Calculations on CuCd2InS4(103) surface in I-4, #82 with r2SCAN+rVV10 yield a surface energy of 0.72 J/m².

Calculations on LiBa2GaP2S(107) surface in I-4m2, #119 with DFT (r2SCAN) (remark: may be polar) yield a surface energy of 0.61 J/m².

With DFT (r2SCAN), we obtain for the (110) surface of Heusler LiPd2Ga in Fm-3m a surface energy of 1.12 J/m².

With DFT (r2SCAN), we obtain for Bi4CuGeIr7Te3Se8(11-20) surface in R3, #146 (remark: may be polar) a surface energy of 0.98 J/m².